Within rev-vdW-DF2, the W adatom defect in free-standing monolayer h-BN (remark: such values missed their lab check) is found to have a transition level above valence band (+1/0) of 1.02 eV, a transition level relative to the vacuum level (+1/0) of -4.95 eV, a transition level above valence band (0/-1) of 3.80 eV and a transition level relative to the vacuum level (0/-1) of -2.17 eV.

A C_{Al} center in YAG (Al5Y3O12) (space group Ia-3d) (24d Wyckoff site with 4 oxygen neighbors, average site–O distance 1.77 Å) was studied in G0W0@r2SCAN + r2SCAN relaxation energies (remark: the host's gap may be too narrow; not converged with the cell's size; not checked against measurements), where its transition level above valence band (+1/-1) equals 5.65 eV.